Simulation summary

Task: estimate the r2SCAN on HSE06 geometries result for N on B's site in h-BN (P63/mmc) (at the measured lattice, charge +1, spin 1/2, about D3h symmetry, nucleus: B with 3 N at 1.42 to 1.48 Å, 2.5 Å from the atom with the most spin, mean of 6 alike).
Answer: ¹¹B quadrupolar coupling constant CQ 3.44 MHz and Voronoi spin population of the atom 0.012 electrons

Q: What does r2SCAN on HSE06 geometries give for B on Al's site next to B on Al's site in wurtzite AlN (P63mc) (charge -1, spin 1/2, about C1 symmetry, nucleus: B with 4 N at 1.52 to 1.72 Å, part of the defect, 3.79 Å from the atom with the most spin) (remark: this charge is never the stable one)?
A: The ¹¹B quadrupolar coupling constant CQ is -1.40 MHz and the Voronoi spin population of the atom is 0.000 electrons.

Q: What does DFT-HSE06 give for B_Si-Ti_Hf in hafnon (HfSiO₄) (charge 0, spin 1/2, about Cs symmetry, nucleus: B with 3 O at 1.40 Å, part of the defect, 2.27 Å from the atom with the most spin) (remark: a lower, rearranged state exists)?
A: The ¹¹B quadrupolar coupling constant CQ is 3.46 MHz, the EFG asymmetry parameter η is 0.12, the Voronoi spin population of the atom is -0.003 electrons and the local p-channel spin population (PAW-sphere projection) is -0.001 electrons.